r²SCAN run on Sc4Pd2Ga5 (P2/m) finished: unscreened Drude ħω_p = 3.91 eV, lowest principal unscreened plasma frequency = 2.85 eV, lowest bulk plasmon energy = 13.36 eV, Q_LSP (−ε′/ε″) at 633 nm = 0.43, solar absorptance α_s (opaque) = 38 %, daylight transmittance of a 10 nm film = 30 %